Q: What does LAK give for a neutral v_{V} center in B₂CrV in Amm2, No. 38 (28-atom cell, chemical potentials of the pure elements) (remark: doubtful: it includes the strain energy of another functional's geometry)?
A: The defect formation energy is 3.60 eV.

Q: What does r2SCAN give for a neutral V_{Ru} center in Ag₂RuSc₃ in P4/mmm, No. 123 (24-atom cell, chemical potentials of the pure elements)?
A: The defect formation energy is 2.21 eV.

Q: What does HISS give for a 2D sheet of Cl₂PRh in P3m1, No. 156 (2-layer stack)?
A: The calculated band gap is 2.97 eV.

Q: What does r2SCAN give for a (110) slab of Pt₂RhZn₃ in P4/mmm, No. 123 (10.7 Å thick layer)?
A: The work function is 4.98 eV.

Task: estimate the r2SCAN result for Ag4Ga3 in Fmm2.
Answer: calculated band gap 0.00 eV

Q: What does r²SCAN+D3(BJ)-ATM give for a 2D sheet of ordered GaSe₀.₅S₀.₅?
A: The electron affinity is 3.55 eV.

Task: estimate the HSE06 result for the (11-20) surface of Hf3NbN4 in R-3m (6.3 Å film).
Answer: calculated band gap 0.00 eV

Task: estimate the PET-OMAD-S (machine-learned potential) result for Se₂TeZn₃ in Cc, No. 9 (remark: without LO-TO splitting).
Answer: top optical phonon 219 cm⁻¹